DFT results

Task: estimate the r2SCAN result for TlAuS (space group Pmma).
Answer: density ρ 8.89 g/cm³, signed distance to the hull of all other phases (positive above) 13 meV per atom and energy of cohesion 3.15 eV/atom